Computed values

[DFT-r2SCAN] CaScTl intermetallic [P6_3/mmc]: E_form = -0.36 eV atom⁻¹
[r2SCAN+rVV10] GaInS2Se [Cmc2_1]: E_form = -0.77 eV atom⁻¹
[rev-vdW-DF2] wurtsalt ZnZrN2 [P3m1]: E_form = -1.06 eV atom⁻¹
[DFT-r2SCAN] CLa5S4 [I4/m]: E_form = -2.01 eV atom⁻¹
[optB88-vdW] Cu2Se3Si [Cc]: E_form = -0.28 eV atom⁻¹
[r2SCAN+U] NiV2Te2O10 [P-1]: E_form = -1.74 eV atom⁻¹
[r2SCAN+rVV10] hafnium aluminum nitride Hf3AlN [Cmcm]: E_form = -1.08 eV atom⁻¹
[DFT-r2SCAN] SrCa2Si2As4 [C2/c]: E_form = -0.98 eV atom⁻¹
[HSEsol] cesium erbium zinc telluride CsErZnTe3 [Cmcm]: E_form = -1.28 eV atom⁻¹
[r2SCAN+rVV10] Ag2HgSeSiTe3 [Cm]: E_form = -0.14 eV atom⁻¹
[DFT-r2SCAN] lanthanum orthoantimonate [P2_1/c], no spin: E_form = -2.41 eV atom⁻¹
[DFT-r2SCAN] Ni8Ge2B3 [Pmmn]: E_form = -0.30 eV atom⁻¹
[DFT-r2SCAN] hafnium nickel arsenide Hf2Ni3As3 [Pnma]: E_form = -0.76 eV atom⁻¹
[r2SCAN+rVV10] MgCd2Se3 [Imm2]: E_form = -0.97 eV atom⁻¹
[DFT-r2SCAN] Zr6CuBi2 intermetallic [P-62m]: E_form = -0.37 eV atom⁻¹
[DFT-r2SCAN] PaBe13 [Fm-3c]: E_form = -0.14 eV atom⁻¹
[DFT-HSE06] CuPt-ordered AlAs2Ga: E_form = -0.53 eV atom⁻¹
[r2SCAN+rVV10] AgGa5S4Se4 [P-42m]: E_form = -0.69 eV atom⁻¹
[DFT-r2SCAN] Pt2Cu3 intermetallic [R-3m]: E_form = -0.14 eV atom⁻¹
[DFT-r2SCAN] hafnium titanium zinc nitride HfTiZnN [P6_3mc]: E_form = -1.07 eV atom⁻¹
[r2SCAN+rVV10] holmium gallium oxide HoGaO3 [Pnma]: E_form = -3.12 eV atom⁻¹
[r2SCAN+U] Mo2O5 [I-4]: E_form = -1.91 eV atom⁻¹
[r2SCANh] GaPSZn [R3m]: E_form = -0.77 eV atom⁻¹
[DFT-r2SCAN] Mn3Ru13 intermetallic [Amm2]: E_form = 0.06 eV atom⁻¹